Calculated properties

We ran transition-state theory on PBEsol with r²SCAN+rVV10's prefactor on a single Zn adatom at a close-packed step of Ir(100) (remark: the same calculation in r2SCAN+rVV10 missed its lab check on barriers) and found that its per-path rate constant for hopping along the foot of the step at 25 °C is 900 s⁻¹, its per-path rate constant for hopping along the foot of the step at 100 °C is 81000 s⁻¹, its per-path rate constant for hopping along the foot of the step at 250 °C is 1.4e+07 s⁻¹ and its per-path rate constant for hopping along the foot of the step at 400 °C is 2.3e+08 s⁻¹. We ran transition-state theory on RPBE on a stepped Ni(100) surface with a single Au adatom at a close-packed step (remark: the same calculation in r2SCAN+rVV10 missed its lab check on barriers) and found that its per-path rate constant for hopping along the foot of the step at 25 °C is 5.6e+08 s⁻¹, its per-path rate constant for hopping along the foot of the step at 100 °C is 2.9e+09 s⁻¹, its per-path rate constant for hopping along the foot of the step at 250 °C is 1.8e+10 s⁻¹ and its per-path rate constant for hopping along the foot of the step at 400 °C is 5.1e+10 s⁻¹. We ran transition-state theory on PBEsol with r²SCAN+rVV10's prefactor on an isolated Ir adatom at the A step of stepped Ag(111) (square microfacet) (remark: the same calculation in r2SCAN+rVV10 missed its lab check on barriers; the adatom is metastable, as it's lower once it enters or rearranges the surface) and found that its per-path rate constant for hopping along the foot of the step at 25 °C is 1.9 s⁻¹, its per-path rate constant for hopping along the foot of the step at 100 °C is 520 s⁻¹, its per-path rate constant for hopping along the foot of the step at 250 °C is 330000 s⁻¹ and its per-path rate constant for hopping along the foot of the step at 400 °C is 1.2e+07 s⁻¹. We ran transition-state theory on RPBE with r²SCAN+rVV10's prefactor on a single Co adatom at a B step (with a triangular microfacet) of Os(0001) (remark: the same calculation in r2SCAN+rVV10 missed its lab check on barriers) and found that its per-path rate constant for hopping along the foot of the step at 25 °C is 16000 s⁻¹, its per-path rate constant for hopping along the foot of the step at 100 °C is 690000 s⁻¹, its per-path rate constant for hopping along the foot of the step at 250 °C is 5.1e+07 s⁻¹ and its per-path rate constant for hopping along the foot of the step at 400 °C is 5.6e+08 s⁻¹. We ran transition-state theory on RPBE with r²SCAN+rVV10's prefactor on a stepped Mo(110) surface with a single In adatom at a close-packed step (remark: the same calculation in r2SCAN+rVV10 missed its lab check on barriers) and found that its per-path rate constant for hopping along the foot of the step at 25 °C is 2.6e+08 s⁻¹, its per-path rate constant for hopping along the foot of the step at 100 °C is 1.6e+09 s⁻¹, its per-path rate constant for hopping along the foot of the step at 250 °C is 1.2e+10 s⁻¹ and its per-path rate constant for hopping along the foot of the step at 400 °C is 3.6e+10 s⁻¹. We ran transition-state theory on r²SCAN+rVV10 with PBEsol's prefactor on an isolated Ta adatom at the B-type step (triangular microfacet) on Ru(0001) (remark: this method missed its lab check on barriers; the slab's magnetism may be an artefact) and found that its per-path rate constant for hopping along the foot of the step at 25 °C is 1.9 s⁻¹, its per-path rate constant for hopping along the foot of the step at 100 °C is 480 s⁻¹, its per-path rate constant for hopping along the foot of the step at 250 °C is 260000 s⁻¹ and its per-path rate constant for hopping along the foot of the step at 400 °C is 8.7e+06 s⁻¹. We ran transition-state theory on r²SCAN+rVV10 with PBEsol's prefactor on a stepped Ta(110) surface with a single Mg adatom at a close-packed step (remark: this method missed its lab check on barriers; the slab's magnetism may be an artefact) and found that its per-path rate constant for hopping along the foot of the step at 25 °C is 7.1e+09 s⁻¹, its per-path rate constant for hopping along the foot of the step at 100 °C is 2.3e+10 s⁻¹ and its per-path rate constant for hopping along the foot of the step at 250 °C is 8.7e+10 s⁻¹. When a single Al adatom at a B-type step on Al(111) with 50% Zn in the edge row, at every other site is calculated with transition-state theory on r²SCAN+rVV10 (remark: this method missed its lab check on barriers; the adatom is metastable, as it's lower once it enters or rearranges the surface; the added element's arrangement is assumed), the per-path rate constant for hopping along the foot of the step at 25 °C is 560000 s⁻¹, the per-path rate constant for hopping along the foot of the step at 100 °C is 1.3e+07 s⁻¹, the per-path rate constant for hopping along the foot of the step at 250 °C is 4.7e+08 s⁻¹ and the per-path rate constant for hopping along the foot of the step at 400 °C is 3.5e+09 s⁻¹. We ran transition-state theory on PBEsol with r²SCAN+rVV10's prefactor on an isolated Mn adatom at the A step of stepped Zn(0001) (square microfacet) (remark: the same calculation in r2SCAN+rVV10 missed its lab check on barriers; the adatom is metastable, as it's lower once it enters or rearranges the surface; only a scale, as the barrier is under 3 kT) and found that its per-path rate constant for hopping along the foot of the step at 250 °C is 2.7e+11 s⁻¹ and its per-path rate constant for hopping along the foot of the step at 400 °C is 4.6e+11 s⁻¹. When an isolated Rh adatom at the B-type step (triangular microfacet) on Hf(0001) is calculated with transition-state theory on RPBE with PBEsol's prefactor (remark: the same calculation in r2SCAN+rVV10 missed its lab check on barriers; the program warned about an electronic state), the per-path rate constant for hopping along the foot of the step at 25 °C is 2.1e+10 s⁻¹ and the per-path rate constant for hopping along the foot of the step at 100 °C is 5.1e+10 s⁻¹. We ran transition-state theory on r²SCAN+rVV10 on a stepped Cu(100) surface with a single Fe adatom at a close-packed step (remark: this method missed its lab check on barriers) and found that its per-path rate constant for hopping along the foot of the step at 25 °C is 1.3e+07 s⁻¹, its per-path rate constant for hopping along the foot of the step at 100 °C is 1.5e+08 s⁻¹, its per-path rate constant for hopping along the foot of the step at 250 °C is 2.5e+09 s⁻¹ and its per-path rate constant for hopping along the foot of the step at 400 °C is 1.2e+10 s⁻¹. We ran transition-state theory on RPBE on an isolated Ta adatom at the B-type step (triangular microfacet) on Co(0001) (remark: the same calculation in r2SCAN+rVV10 missed its lab check on barriers) and found that its per-path rate constant for hopping along the foot of the step at 25 °C is 4.5e+06 s⁻¹, its per-path rate constant for hopping along the foot of the step at 100 °C is 5.7e+07 s⁻¹, its per-path rate constant for hopping along the foot of the step at 250 °C is 1e+09 s⁻¹ and its per-path rate constant for hopping along the foot of the step at 400 °C is 5.1e+09 s⁻¹. We ran transition-state theory on r²SCAN+rVV10 on a stepped Au(100) surface with a single Fe adatom at a close-packed step (remark: this method missed its lab check on barriers) and found that its per-path rate constant for hopping along the foot of the step at 25 °C is 3700 s⁻¹, its per-path rate constant for hopping along the foot of the step at 100 °C is 240000 s⁻¹, its per-path rate constant for hopping along the foot of the step at 250 °C is 2.9e+07 s⁻¹ and its per-path rate constant for hopping along the foot of the step at 400 °C is 4.1e+08 s⁻¹.